Calculated properties

[PBEsol on HSE06 geometries] MgO (space group Fm-3m, cubic), complex of nitrogen at the oxygen position and titanium at the magnesium position, charge +2, spin 1/2, about C2v symmetry, nucleus: Mg with 5 O at 2.03 to 2.17 Å and 1 N at 2.18 Å, 2.18 Å from the atom with the most spin, mean of 4 alike (remark: the isotropic part lacks core polarization): isotropic ²⁵Mg hyperfine coupling a = 0.88 MHz, axial ²⁵Mg hyperfine coupling b (A∥ = a + 2b) = -0.63 MHz